Calculations on an O atom (bonded to 1 In, 1 Ga and 1 Zn; 3.23 Å from the defect) at an O vacancy (charge 0; the missing O was bonded to 1 In, 1 Ga and 1 Zn; nearest metals Ga at 1.4 Å, In at 1.8 Å, Zn at 2.4 Å, Zn at 3.2 Å and Zn at 3.3 Å) in amorphous indium gallium zinc oxide with an atomic ratio of In:Ga:Zn = 1:1:2 with r²SCAN (remark: such values missed their lab check; a learned potential made the glass) yield an oxygen-17 quadrupolar coupling C_Q of 5.49 MHz and an asymmetry ηQ of the quadrupole coupling tensor of 0.65.
With ωB97M-V/SMD//B3LYP-D4, we obtain for the second intermediate in the aqueous cleavage of the Ge-Sn bond of GeF3-SnH3 (a cluster model of GeSn) by water (3 further explicit waters, in pure water, associative path; at this point: with the bond broken and a new group on the center) an IAO partial charge of the central Ge of 1.89 e and a q_IAO(leaving Sn) of -0.06 e.
With r2SCAN ΔSCF, we obtain for antisite N on the Ga sublattice (N_Ga) in α-GaN (charge +2, atom: Ga with 3 N at 1.88 to 1.91 Å, 3.7 Å from the defect) (remark: such values missed their lab check, which had only other elements) a Ga 2p core-level binding energy shift from the defect-free crystal of 1.41 eV, an initial-state contribution to the Ga 2p core-level shift relative to the perfect crystal of 1.52 eV and a final-state contribution to the Ga 2p core-level shift relative to the perfect crystal of -0.11 eV.
With r2SCAN+rVV10//rev-vdW-DF2, we obtain for the reaction Ti(CH3CH(CH3)O)3N* → Ti(CH3CH(CH3)O)2N* + CH3CH(CH3)O* on N/Ti-terminated TiN(100) (remark: the same calculation in rev-vdW-DF2 missed its lab check) an energy barrier for the surface reaction from the adsorbed initial state of 1.18 eV.
Calculations on the Ti-vacancy pair (Ti_Ta–Va_Ta) in WC-type TaN (in the lowest form on its migration path) with GGA-PBEsol (remark: not checked against measurements) yield a minimum principal component of the elastic dipole tensor (positive = expansive) of -28.7 eV, an intermediate eigenvalue of the elastic dipole tensor (positive for lattice expansion) of -5.9 eV and a maximum eigenvalue of the elastic dipole tensor Pij (positive = expansive) of -5.2 eV.
Calculations on an O atom (neighbours Ga at 1.94 Å (which has 4 O), In at 2.07 Å (4 O), In at 2.19 Å (6 O), In at 2.30 Å (6 O)) in amorphous indium gallium zinc oxide with an atomic ratio of In:Ga:Zn = 3:1:1 (defect-free, quenched sample 2, 1 eV broadening, energy scale calibrated to ZnO's measured peak) with r2SCAN with half a core hole (remark: such values missed their lab check; a learned potential made the glass) yield a leading-edge position of the O K-edge XAS at σ_abs = 0.25 Mb of 531.93 eV, a centroid energy of the O K-edge absorption spectrum between 528 and 548 eV of 538.55 eV, a position of the 1st of 2 absorption peaks at the O K edge of 534.8 eV and a position of the 2nd of 2 oxygen K-edge absorption peaks of 537.9 eV.
Calculations on the gas-phase dissociation nPrNH2 → nPr + NH2 (parent molecule: propylamine) with r2SCAN-D4//ωB97X-D3(BJ) (remark: not checked against measurements) yield an energy required to break the bond at T = 0 K of 3.25 eV.
With r2SCAN+rVV10, we obtain for a Cl atom (in Cl3Hf; bonded to Hf, and to Si of the surface; one of 2 alike) of reacted HfCl4 (split into Cl3Hf (on Co and Si) and Cl (on Co and Si)) on clean Si-Co-Si trilayer-terminated CoSi2(111) (coverage 0.91 per nm²) (remark: other products may be lower) a Cl–Hf bond length of 2.51 Å, an adsorbate–surface Cl–Si bond length of 2.34 Å and a vertical offset Δz from the highest non-H atom of the pre-adsorption surface of 2.3 Å.
Calculations on Li replacing Zr (Li_Zr) in monoclinic ZrO2 (P21/c, no. 14) (net spin 1 μB at charge -2 and 0 μB at charge -3) with DD-r2SCAN (remark: one charge is never the lowest (negative U)) yield a ΔQ in the one-dimensional configuration coordinate diagram (-2/-3) of 2.46 amu^½ Å and a maximum ionic displacement between the -2 and -3 charge states of 0.28 Å.
With r2SCAN with half a core hole, we obtain for an O atom (neighbours Zn at 2.01 Å (which has 4 O), In at 2.12 Å (5 O), In at 2.21 Å (6 O), In at 2.33 Å (6 O)) in amorphous indium gallium zinc oxide with an atomic ratio of In:Ga:Zn = 4:2:3 (defect-free, quenched sample 1, 1 eV broadening, energy scale calibrated to ZnO's measured peak) (remark: such values missed their lab check; a learned potential made the glass) a leading-edge position of the O K-edge XAS at σ_abs = 0.25 Mb of 531.51 eV, a centroid energy of the O K-edge absorption spectrum between 528 and 548 eV of 538.24 eV, a position of the 1st of 2 absorption peaks at the O K edge of 533.4 eV and a position of the 2nd of 2 oxygen K-edge absorption peaks of 536.3 eV.
With HSE, we obtain for a vacant O site near the interface of orthorhombic-phase Hf0.5Zr0.5O2(100) on amorphous SiO2 (5.0 Å into the amorphous SiO2 from interface 1, total charge 0, reaction: Si-Si + a free H atom → Si• + H-Si, or a bridge of H) (remark: one path at one site in one model; may include a change elsewhere in the stack; not checked against measurements) an Ea,fwd of 0.05 eV, a backward barrier of 1.41 eV and a reaction energy of -1.36 eV.
With HSE06 on r2SCAN geometries, we obtain for a Zn atom (neighbours O at 1.94, 1.95, 1.98 and 2.00 Å; nearest metal Zn at 2.70 Å; 4.2 Å from the defect) at an O vacancy (charge +1; the missing O was bonded to 2 Ga and 1 Zn; nearest metals Ga at 1.4 Å, Ga at 1.7 Å, Zn at 2.6 Å, Zn at 3.1 Å and Zn at 3.2 Å) in amorphous Ga-Zn oxide (Ga:Zn = 1:5) (remark: not checked against measurements; a learned potential made the glass; the structure isn't a minimum in HSE06; the isotropic part lacks core polarization; this form is never the stable one in HSE06) an isotropic HFCC of ⁶⁷Zn of 6.2 MHz, a principal ⁶⁷Zn HFCC (smallest in magnitude) of 4.7 MHz, a zinc-67 principal hyperfine parameter A of intermediate magnitude of 5.1 MHz and a largest-magnitude principal value of the ⁶⁷Zn hyperfine tensor of 8.9 MHz.